Simulation summary

TiGe2(111) (Fddd)/AlInAs2(100) (P-4m2) [zincblende (110)] interface by r2SCAN+rVV10 with HSE06 band edges (remark: this method failed a lab check: a barrier's change between two metals on one substrate) => n-type SBH 0.48 eV, p-type SBH 0.91 eV
AlP(110) (F-43m)/SiGe(110) (F-43m) stack by r2SCAN+rVV10 (remark: not checked against measurements) => ΔE_v (AlP relative to SiGe) -1.50 eV, ΔE_c (AlP relative to SiGe) -0.30 eV